First-principles data

At the PBEsol level, diffusion of N in bulk bcc W (remark: the same calculation in r2SCAN missed its lab check) shows a migration barrier of the interstitial N of 0.76 eV.